Computed values

Formula  Case  Method  Remark  N 1s binding energy (referenced to the vacuum level of the adsorbate-free surface, calibrated to one measured line) [eV]
silanol-terminated SiO2 (α-cristobalite, (101) face) with 4.9 single ≡Si–OH sites per nm²  N atom (in C9H17N2Zr; bonded to 2 C and Zr; accepting an H bond from O; one of 2 alike) of the adsorbed product of the step O-H* + ZrCp(NMe2)3 → O-Zr(C5H5)(NMe2)2* + HNMe2, θ = 0.61 nm⁻²  r2SCAN ΔSCF on r2SCAN+rVV10 geometries  its lab check passed, but had no case like this; the product may have lower forms  403.48